Computed values

formula & symmetry & case & theory & result \\
\hline
trigonal Pb1 S1 Se1 Sn1 & P3m1 & cell parameters taken from ZnPbSSe & rev-vdW-DF2 & mean distance to the nearest neighbour 2.623 Å; mean distance from the Sn site to its 4 nearest neighbours 2.667 Å \\
orthorhombic C1 Nb2 Se1 & Imm2 & cell parameters taken from Nb2SC & GGA-PBEsol & mean distance to the nearest neighbour 2.312 Å; mean distance from the Se site to its 6 nearest neighbours 2.497 Å \\
trigonal Cd1 Hg2 Se1 Te2 & P3m1 & shear strain of +5.4% between the [1-100] and [11-20] directions & GGA-PBE & mean distance to the nearest neighbour 2.783 Å; shortest distance from Hg to its first shell of neighbours 2.719 Å; longest distance from Hg to its first shell of neighbours 2.860 Å \\
zircon-type HfSiO4 & - & uniaxial strain ∥ [100]: +3.6%, transverse dimensions constant & GGA-PBE & mean distance to the nearest neighbour 1.732 Å; shortest distance from O to its first shell of neighbours 1.648 Å; longest distance from O to its first shell of neighbours 1.650 Å \\
orthorhombic Au1 Ca1 La1 Si3 & Amm2 & -2.25% equibiaxial strain in (001), other strain components zero & r²SCAN & mean distance to the nearest neighbour 2.615 Å; shortest distance from La to its first shell of neighbours 3.116 Å; longest distance from La to its first shell of neighbours 3.286 Å \\
monoclinic ZrO2 & P21/c & +1.6% equibiaxial strain in (010), other strain components zero & GGA-PBEsol & mean distance to the nearest neighbour 2.090 Å; shortest distance from Zr to its first shell of neighbours 2.053 Å; longest distance from Zr to its first shell of neighbours 2.303 Å \\
NbCr3C4 & Pmmm & on the lattice of VCr3C4 & GGA-PBE & mean distance to the nearest neighbour 2.009 Å; mean distance from the Nb site to its 6 nearest neighbours 2.104 Å \\
Ge3Si3N8 & Cc & +1.5% biaxial strain in the (001) plane, other dimensions held & GGA-PBE & mean distance to the nearest neighbour 1.781 Å; shortest distance from Si to its first shell of neighbours 1.743 Å; longest distance from Si to its first shell of neighbours 1.789 Å \\
ordered HfS1.5Se0.5 & - & ultrathin sheet & r²SCAN & mean distance to the nearest neighbour 2.559 Å; height between the outermost atoms 3.020 Å; lattice constant a 3.672 Å; lattice constant b 6.353 Å; mean distance from the Hf site to its 6 nearest neighbours 2.573 Å \\
tetragonal Nb1 P2 & I4/mmm & cell parameters taken from NbAs2 & GGA-PBEsol & mean distance to the nearest neighbour 2.710 Å; mean distance from the P site to its 10 nearest neighbours 2.803 Å \\
stannite Cu2ZnSnS4 & - & shear strain of +0.75% between the [110] and [001] directions & GGA-PBEsol & mean distance to the nearest neighbour 2.304 Å; shortest distance from Sn to its first shell of neighbours 2.442 Å; longest distance from Sn to its first shell of neighbours 2.445 Å \\
rhombohedral Bi1 Fe3 Ga1 & R-3m & +1.6% equibiaxial strain in (0001), other strain components zero & GGA-PBE & mean distance to the nearest neighbour 2.587 Å; shortest distance from Bi to its first shell of neighbours 2.758 Å; longest distance from Bi to its first shell of neighbours 3.586 Å \\